optB88-vdW//rev-vdW-DF2 gives the reaction Mo(CH2CHCH2)Cp(CO)2* + O* → Mo(CH2CCH2)Cp(CO)2* + OH* on Mo(321) (remark: this method puts whole depositions too far uphill) a reaction energy at infinite separation of the adsorbed species of 0.19 eV.
ωB97X-D3(BJ) gives gaseous In(O2CH)2 (name: bis(formato)indium) a minimum In–O distance between central atom and ligand of 2.214 Å, a longest In–O distance from the central atom to a ligand of 2.284 Å, a θ_min(O–In–O) of 59 deg and a θ_max(O–In–O) of 137 deg.
r2SCAN on HSE06 geometries gives Au on Si's site in beta-Si3N4 (space group P63/m) (charge 0, spin 1/2, about C1 symmetry) (remark: the ground state is unsure) a total net spin on gold atoms of 0.28 electrons, a total net spin on nitrogen atoms of 0.68 electrons and a total net spin on silicon atoms of 0.03 electrons.
r2SCAN meta-GGA gives an O atom (bonded to 3 Ga and 1 Zn; 3.44 Å from the defect) at interstitial H (charge -1; as H on metal; nearest metals Zn at 1.6 Å, Zn at 1.7 Å, In at 3.2 Å, In at 3.2 Å and Ga at 3.3 Å) in glassy InGaZnO4 (remark: not checked against measurements; a learned potential made the glass; usually not the lowest form at this charge; without the cell's charged background, about 0.2 eV higher per unit of positive charge; with the core hole its sign may differ) an initial-state chemical shift of the O 1s binding energy from its mean in the defect-free film of 0.65 eV and a ΔE_B(O 1s, initial state) with respect to the same site in the defect-free cell of 0.04 eV.
PBEsol on r2SCAN geometries predicts that an extra Rh atom in amorphous W50Si20N30 (relaxed from the largest voids, mean over sites) (remark: the same calculation in r2SCAN missed its lab check; a learned potential made the glass; single hops understate the barrier to diffusion) has a smallest single-jump activation barrier of 1.46 eV and an insertion energy at the transition state of the easiest hop, with respect to bulk Rh of 1.53 eV.
scalar-relativistic LDA predicts that an isolated pair of neutral V and Tc atoms (lowest electronic state found, relative to the separate atoms) (remark: not checked against measurements) has an interatomic potential energy U(r) at r = 0.25 Å of 10133.1 eV, an interatomic potential energy U(r) at r = 0.3 Å of 6713.5 eV, an interatomic potential energy U(r) at r = 0.35 Å of 4477.4 eV, an interatomic potential energy U(r) at r = 0.4 Å of 3113.7 eV, an interatomic potential energy U(r) at r = 0.45 Å of 2234.8 eV and an interatomic potential energy U(r) at r = 0.5 Å of 1637.7 eV.
HSE06-D3(BJ)//r2SCAN+rVV10 gives MoCl5 adsorbed on a full inhibitor layer of ethanol (bound by EtOH + OH* → C2H5O* + H2O; 5.4 per nm²), less one molecule per cell, on amorphous Al2O3 with 7.2 OH per nm² (1.11 nm² cell) (remark: not checked against measurements; one patch of a glass that a learned potential made; the slab has a lower form) a ΔE_ads for the molecularly adsorbed state (negative = stable) of -0.96 eV.
ωB97M-V//ωB97X-D3(BJ) gives the dissociation of SiOFBr⁻ into SiOF⁻ and Br in the gas phase (remark: not checked against measurements) a dissociation energy at 0 K of 2.35 eV.
RPBE on r2SCAN+rVV10 geometries gives Re (single atom) / free-standing 1L h-BN with tetravacancy (1 B + 3 adjacent atoms missing) (remark: not checked against measurements; the path didn't fully converge; leaving the opening costs more) a cross-layer diffusion barrier starting at the landing site of 0.22 eV.
r2SCAN+rVV10 predicts that a C atom (bonded to 3 H and C; C-C 1.52 Å; 2.9 Å above the adsorbate-free surface's top heavy atom) of intact adsorbed AlEt3 on adsorbate-free Ir (111) facet (coverage 0.98 per nm²) (remark: partly dissociated, with a bond stretched by over 18%) has a smallest bonded C–H distance of 1.09 Å and a d_max(C–H) of 1.10 Å.
harmonic transition-state theory on RPBE//rev-vdW-DF2 predicts that the dissociation of adsorbed CHC into adsorbed C2 and H on Cu(111) has a log10 of the forward rate constant in s⁻¹ at 200 °C of -1.8, a log10 of the forward rate constant in s⁻¹ at 300 °C of 0.8, a log10 of the forward rate constant in s⁻¹ at 400 °C of 2.6 and a log10 of the reverse reaction rate per site in s⁻¹ at unit coverages and 300 °C of 5.8.
PBEsol on r2SCAN+rVV10 geometries gives a ferroelectric o-phase (Pca21) ZrO2 (001) layer between two grounded Rh (111) contacts (8 cation planes thick, fcc Rh strained to fit the film, abrupt single-domain model, polarization counted from cubic fluorite) (remark: not checked against measurements) an out-of-plane electric field in the film (negative when opposite to the polarization) of 2.0 MV/cm.